SnPtS2Se2, 2D form
functional: HSE06@PBE
theoretical band gap: 1.5 eV

MgZnSiO4 [Imma, orthorhombic], neutral V(Zn), 28-atom cell, chemical potentials of the pure elements
functional: r²SCAN
formation enthalpy: 5.4 eV